Computed values

intermetallic La2Au2In [#127] was studied in r2SCAN meta-GGA, where its interband ε2 at 0.5 eV equals 64, its interband ε2 at 0.75 eV equals 43, its interband ε2 at 1 eV equals 38, its interband ε2 at 1.25 eV equals 28, its interband ε2 at 1.5 eV equals 20 and its interband ε2 at 2 eV equals 16. intermetallic ThPd5Cu2 [#139] was studied in r2SCAN meta-GGA, where its orbital-resolved DOS at EF for Th 6d (eV⁻¹ per Th atom) equals 0.38, its orbital-resolved DOS at EF for Th 5f (eV⁻¹ per Th atom) equals 0.045, its orbital-resolved DOS at EF for Pd 4d (eV⁻¹ per Pd atom) equals 0.082 and its orbital-resolved DOS at EF for Cu 3d (eV⁻¹ per Cu atom) equals 0.088. CaCo5P3 (calcium cobalt phosphide) [#63] was studied in r2SCAN meta-GGA, where its number of electrons in occupied 3d states per Co atom equals 7.9, its occupied Co 3d band center relative to the Fermi level equals -2.27 eV, its number of electrons in occupied 3p states per P atom equals 3.9 and its occupied P 3p band center relative to the Fermi level equals -5.18 eV. Ca2Os2Ge2C [#12] was studied in r2SCAN meta-GGA, where its mean imaginary part of the interband dielectric function from 800 to 2500 nm equals 17. Within r2SCAN+rVV10, Tl2AuInBr6 (thallium gold indium bromide) [#1] is found to have a hole mass 2° off the c-axis of 1.3 m_e, an effective hole mass along a direction tilted 14° from the normal to the b–c plane of 1.5 m_e and a hole effective mass mh* at 2° from the b* axis of 2.3 m_e. Within r2SCAN+rVV10, TiTaTe4 (titanium tantalum telluride) [#164] is found to have a CIELAB lightness of 65, a redness (a*) of 1, a yellowness (b*) of 2 and a CIE 1976 a,b chroma of 2. Fe3Nb(PO4)6 [#146] was studied in r2SCAN+U, where its calculated full band gap of the gapped spin channel equals 2.82 eV. Within r2SCAN meta-GGA, TaNiSi [Pnma] is found to have a Vzz at the Ta nucleus of 9.94 ×10²¹ V/m², an electric field gradient asymmetry η at the tantalum nucleus of 0.47, a Ta quadrupolar coupling magnitude of 762 MHz, a highest ν_NQR(Ta) of 159 MHz, a Vzz at the Ni nucleus of 2.00 ×10²¹ V/m² and an electric field gradient asymmetry η at the nickel nucleus of 0.21. intermetallic YMg4Rh [#51] was studied in r2SCAN meta-GGA, where its interband ε2 at 3 eV equals 9.8 and its interband ε2 at 5 eV equals 4.0. C7H5FO3 [P21/c] was studied in r2SCAN+rVV10, where its enthalpy of formation equals -0.5 eV per atom. Sr2PdAlO6 (strontium palladium aluminum oxide) [#87] was studied in r2SCAN meta-GGA, where its absorption cross section per unit volume of a small sphere in water from 400 to 700 nm equals 8.6 μm²/μm³ and its absorption cross section per unit volume of a small sphere in water from 700 to 1350 nm equals 3.5 μm²/μm³. Within r2SCAN meta-GGA, intermetallic Y2Au4Zn [#12] is found to have a shear modulus of elasticity of 23.1 GPa, a Young's modulus of 64.5 GPa, a Poisson's ratio of 0.40, a mass per unit volume of 11.8 g/cm3, a K of 103 GPa and an A^U of 5.1.